Computed values

Crystal & Space group & Theory & Remark & p-type pinning level above the valence band edge [eV] & n-type doping limit below the CBM [eV] \\
\hline
HgMg3Te4 & P-43m, No. 215 & r²SCAN+rVV10 with HSE06 band edges & - & 0.35 & 0.01 \\
Cu2B2SeS3 & C2, No. 5 & r²SCAN with HSE06 band edges & - & -0.68 & 1.70 \\
NbO2 & P21/c, No. 14 & r²SCAN with HSE06 band edges & - & 0.42 & -0.46 \\
Zr2SeS3 & C2/m, No. 12 & r²SCAN+rVV10 with HSE06 band edges & - & 0.68 & -0.79 \\
Ga2MgSiN4 & I-42m, No. 121 & r²SCAN with HSE06 band edges & - & 1.71 & 0.39 \\
MgCd2Se2S & Cmc21 & r²SCAN+rVV10 with HSE06 band edges & - & 0.03 & -0.55 \\
Al2CaO4 & P21/m, No. 11 & r²SCAN with HSE06 band edges & - & 0.80 & 1.21 \\
2H-NiBaO3 & P63/mmc, No. 194 & r²SCAN with HSE06 band edges & only lower bounds & 0.94 & 0.01 \\
CaAg2SiSe4 & I222 & r²SCAN+rVV10 with HSE06 band edges & - & -0.95 & 1.24 \\
ZnY2S4 & Pnma, No. 62 & r²SCAN with HSE06 band edges & - & 0.53 & 0.34 \\
LaInS3 & Pnma & r²SCAN with HSE06 band edges & - & 0.29 & 0.08 \\
Mg3Al14O24 & Cm & r²SCAN with HSE06 band edges & only lower bounds & 2.46 & 1.39 \\